Simulation summary

La3GeSe2 in #12 by r2SCAN → atomic volume 29.5 Å^3/atom